MACE-MPA-0 (machine-learned potential) run on Sc2AsSe (P4/mmm, tetragonal) finished: lowest optical-branch frequency at the BZ center (negative for an imaginary mode) = 88.16 cm⁻¹
HSE06 run on BaPtZn (P-6m2) finished: calculated bandgap = 0.00 eV